DFT results

Q: What does WC give for a substitutional Mo impurity at the Ta site in cubic Co$_6$NbTa [Fm-3m] (on 1 of 4 sublattice sites) (remark: doubtful: it includes the strain energy of another functional's geometry)?
A: The substitution energy is 0.8 eV.

Q: What does DFT-PBE give for a substitutional I impurity at the S site (site 3 of 5) in monoclinic Hf$_3$S$_5$Se$_3$Zr [Pm] (on 1 of 10 sublattice sites) (remark: doubtful: it includes the strain energy of another functional's geometry)?
A: The substitution energy is 0.9 eV.

Q: What does PET-OMat-S (machine-learned potential) give for a substitutional Sb impurity at the S site (site 2 of 3) in trigonal Cd$_4$S$_3$Te [P3m1] (on 1 of 12 sublattice sites)?
A: The substitution energy is 2.0 eV.

Q: What does DFT (r2SCAN) give for a substitutional Ge impurity at the Sb site (next to 1 B) in monoclinic AlB$_2$In$_3$Sb$_6$ [P2] (on 1 of 12 sublattice sites)?
A: The substitution energy is 0.4 eV.

Q: What does PET-OMat-S+D3(BJ) (machine-learned potential) give for a substitutional P impurity at the Se site in trigonal HfS$_5$SeSn$_2$ [P3m1] (on 1 of 4 sublattice sites)?
A: The substitution energy is 1.7 eV.

Task: estimate the DFT-PBE result for a substitutional Ga impurity at the Ge site (site 1 of 2) in tetragonal Ge$_2$HfO$_8$Zr [I-4] (on 1 of 4 sublattice sites).
Answer: substitution energy 1.5 eV

Task: estimate the DFT (r2SCAN) result for a substitutional C impurity at the P site in rhombohedral AsLi$_2$PZn$_2$ [R3m] (in-plane biaxial strain of +1.2%, (0001) orientation (pseudocubic {111}), 1-in-4 substitution) (remark: doubtful: it includes the strain energy of another functional's geometry).
Answer: substitution energy 4.0 eV

Task: estimate the r2SCAN+rVV10 result for a substitutional Y impurity at the Zn site (site 5 of 6) in monoclinic CdO$_4$Zn$_3$ [Cm] (on 1 of 12 sublattice sites).
Answer: substitution energy -4.2 eV

Q: What does DFT (LDA) give for a substitutional Te impurity at the As site (site 5 of 5) in trigonal Al$_4$As$_5$Ga$_2$P [P3m1] (on 1 of 15 sublattice sites)?
A: The substitution energy is 1.0 eV.

Task: estimate the PBE+D3(BJ) result for Se substituting for Sb (site 1 of 3) in BiSbTe2 [P3m1] (1 in 9) (remark: doubtful).
Answer: substitution energy -0.1 eV

Task: estimate the DFT-PBEsol result for a substitutional Se impurity at the P site (site 2 of 3) in monoclinic AsNb$_4$P$_3$ [Cc] (on 1 of 12 sublattice sites) (remark: doubtful: it includes the strain energy of another functional's geometry).
Answer: substitution energy 0.5 eV

Task: estimate the DFT-PBEsol result for a substitutional Ga impurity at the Sb site in cubic BiNb$_6$Sb [Pm-3] (on 1 of 4 sublattice sites).
Answer: substitution energy 0.8 eV

Q: What does SevenNet-l3i5 (machine-learned potential) give for a substitutional P impurity at the Si site in 3C-CSi [F-43m] (on 1 of 16 sublattice sites)?
A: The substitution energy is 0.7 eV.

Task: estimate the rev-vdW-DF2 result for a substitutional Nb impurity at the Ta site in hexagonal MoSe$_4$Ta [P-6m2] (on 1 of 4 sublattice sites).
Answer: substitution energy -0.2 eV

Task: estimate the DFT-PBEsol result for a substitutional Zn impurity at the Mg site in perovskite F$_3$KMg (on 1 of 7 sublattice sites).
Answer: substitution energy 3.8 eV

Task: estimate the DFT (r2SCAN) result for Ge substituting for P in a sheet of P (1 in 32).
Answer: substitution energy 1.1 eV

Task: estimate the MS2 result for Au substituting for Ir in IrCo3GeSi3 [R3] (1 in 4) (remark: doubtful: it includes the strain energy of another functional's geometry).
Answer: substitution energy 2.5 eV

Task: estimate the PET-OMat-S+D3(BJ) (machine-learned potential) result for a substitutional Se impurity at the Cl site (2-fold site) in triclinic Cl$_4$Hf [P-1] (on 1 of 24 sublattice sites).
Answer: substitution energy 3.0 eV

Task: estimate the r2SCAN+D3(BJ) result for a substitutional Ge impurity at the N site in hexagonal AcN [P6$_3$mc] (on 1 of 24 sublattice sites) (remark: doubtful: it includes the strain energy of another functional's geometry).
Answer: substitution energy 3.0 eV

Q: What does DFT-PBE give for a substitutional Sb impurity at the W site in hexagonal MoNbS$_8$W$_2$ [P-6m2] (on 1 of 6 sublattice sites) (remark: doubtful: it includes the strain energy of another functional's geometry)?
A: The substitution energy is 5.3 eV.

Task: estimate the DFT-PBE result for a substitutional Zn impurity at the Al site in rhombohedral AlNbRu$_4$Ti$_2$ [R-3m] (on 1 of 4 sublattice sites).
Answer: substitution energy 1.3 eV

Task: estimate the MACE-MPA-0 (machine-learned potential) result for a substitutional Pb impurity at the Al site (site 3 of 5) in trigonal Al$_{10}$MoW [P312] (on 1 of 30 sublattice sites).
Answer: substitution energy 2.1 eV

Q: What does PET-OMAD-S (machine-learned potential) give for a substitutional Cd impurity at the In site in tetragonal InLiO [P4/mmm] (1 in every 8, with -1.5% equibiaxial strain parallel to (001) in the ordered crystal's frame)?
A: The substitution energy is 0.4 eV.

Q: What does DFT-PBE give for a substitutional Al impurity at the Li site (next to 4 Ag and 4 Li) in rhombohedral Ag$_2$BiLi$_4$Pb [R3m] (on 1 of 16 sublattice sites) (remark: doubtful: it includes the strain energy of another functional's geometry)?
A: The substitution energy is 1.1 eV.